Calculated properties

## Si dangling bond (backed by two O and one Si) with added S near the interface of SiO2 on Si(001) (model 2), 0.9 Å into the a-SiO2 from interface 1
HISS results
remark: one site in one model; the defect moves or rebonds away from this site; the site was built around H, so may be tight; a lower structure may be missing; the passivant also bonds to other atoms; includes a wider rearrangement of the stack; not checked against measurements
passivation reaction energy (negative if exothermic) exchanging atoms with orthorhombic S8 (Fermi level at mid-gap of Si): 0.02 eV
H2S-based passivation reaction energy with H2 by-product (negative if exothermic), Fermi energy at mid-gap of silicon: 0.52 eV

## O vacancy with added S near the amorphous SiO2/amorphous InGaZnO4 interface, 6.4 Å into the a-InGaZnO4 from interface 1
HSE results
remark: one site in one model; a nearby site is lower; a lower state of another sort isn't counted; a lower structure may be missing; the passivant doesn't stay bonded at the defect; includes a wider rearrangement of the stack; an unsure charge correction; not checked against measurements
defect passivation reaction energy, orthorhombic S8 chemical-potential reference, exothermic negative, EF at midgap of amorphous InGaZnO4: -2.81 eV
ΔE for passivation by H2S with H2 released, negative if exothermic, EF at mid-gap of a-InGaZnO4: -2.39 eV

## O vacancy with added S near the amorphous HfO2/amorphous InGaZnO4 interface, 0.8 Å into the a-InGaZnO4 from interface 1
HSE results
remark: one site in one model; a nearby site is lower; a lower state of another sort isn't counted; includes a wider rearrangement of the stack; a lower structure may be missing; the passivant doesn't stay bonded at the defect; an unsure charge correction; not checked against measurements
defect passivation reaction energy, orthorhombic S8 chemical-potential reference, exothermic negative, EF at midgap of amorphous InGaZnO4: -2.74 eV
ΔE for passivation by H2S with H2 released, negative if exothermic, EF at mid-gap of a-InGaZnO4: -2.31 eV